Simulation summary

## tetragonal LaScIn₂ intermetallic (P4/mmm)
r2SCAN meta-GGA results
mean Bader basin volume (La): 26.0 Å³
mean Bader basin volume (Sc): 13.8 Å³
mean Bader basin volume (In): 33.0 Å³

## monoclinic strontium europium ruthenium oxide (Sr₂EuRuO₆) (P2₁/c)
r2SCAN meta-GGA results
mean Bader basin volume (Sr): 16.6 Å³
mean Bader basin volume (Eu): 14.5 Å³
mean Bader basin volume (Ru): 9.8 Å³
mean Bader basin volume (O): 13.8 Å³

## Zr3Cu4Sn6 (I4/mmm)
r2SCAN meta-GGA results
mean Bader basin volume (Zr): 16.8 Å³
mean Bader basin volume (Cu): 14.9 Å³
mean Bader basin volume (Sn): 24.1 Å³

## Ta5Zn (P4/mmm)
r2SCAN meta-GGA results
mean Bader basin volume (Ta): 17.7 Å³
mean Bader basin volume (Zn): 15.4 Å³

## trigonal Ti₆CN (P-31c)
r2SCAN meta-GGA results
mean Bader basin volume (Ti): 14.3 Å³
mean Bader basin volume (C): 14.8 Å³
mean Bader basin volume (N): 12.1 Å³

## tetragonal copper magnesium tin selenide (I-42m)
r2SCAN meta-GGA results
mean Bader basin volume (Cu): 15.6 Å³
mean Bader basin volume (Mg): 7.0 Å³
mean Bader basin volume (Sn): 21.9 Å³
mean Bader basin volume (Se): 33.0 Å³

## orthorhombic Ba₄Pd₃Ga intermetallic (Pmm2)
r2SCAN meta-GGA results
mean Bader basin volume (Ba): 31.3 Å³
mean Bader basin volume (Pd): 33.7 Å³
mean Bader basin volume (Ga): 32.1 Å³

## CeFe9Si4 (I4/mcm)
r2SCAN meta-GGA results
mean Bader basin volume (Ce): 19.7 Å³
mean Bader basin volume (Fe): 11.8 Å³
mean Bader basin volume (Si): 14.8 Å³

## hexagonal Cu₆AuZn intermetallic (P-6m2)
r2SCAN meta-GGA results
mean Bader basin volume (Cu): 11.7 Å³
mean Bader basin volume (Au): 17.8 Å³
mean Bader basin volume (Zn): 12.3 Å³

## orthorhombic LiBaSbSe₃ (Pbam)
r2SCAN+rVV10 results
mean Bader basin volume (Li): 3.7 Å³
mean Bader basin volume (Ba): 27.6 Å³
mean Bader basin volume (Sb): 31.2 Å³
mean Bader basin volume (Se): 37.7 Å³

## monoclinic MgCoSi₂O₆ (C2/c)
r2SCAN+U results
mean Bader basin volume (Mg): 5.0 Å³
mean Bader basin volume (Co): 9.1 Å³
mean Bader basin volume (Si): 2.8 Å³
mean Bader basin volume (O): 14.9 Å³

## orthorhombic strontium vanadium bromide (Sr₃VBr₈) (C222)
r2SCAN+U+rVV10 results
mean Bader basin volume (Sr): 19.4 Å³
mean Bader basin volume (V): 12.7 Å³
mean Bader basin volume (Br): 43.0 Å³

## double perovskite Ba₂TmNbO₆
r2SCAN meta-GGA results
mean Bader basin volume (Ba): 22.6 Å³
mean Bader basin volume (Tm): 11.7 Å³
mean Bader basin volume (Nb): 8.8 Å³
mean Bader basin volume (O): 13.7 Å³

## SrPdIn6 (P4/mmm)
r2SCAN meta-GGA results
mean Bader basin volume (Sr): 22.2 Å³
mean Bader basin volume (Pd): 22.5 Å³
mean Bader basin volume (In): 27.2 Å³

## tetragonal strontium copper aluminum sulfide (SrCu₂AlS₄) (I-42m)
r2SCAN meta-GGA results
mean Bader basin volume (Sr): 17.8 Å³
mean Bader basin volume (Cu): 14.6 Å³
mean Bader basin volume (Al): 5.0 Å³
mean Bader basin volume (S): 26.4 Å³

## orthorhombic Pr₃Ni intermetallic (Pnma)
r2SCAN meta-GGA results
mean Bader basin volume (Pr): 30.4 Å³
mean Bader basin volume (Ni): 27.2 Å³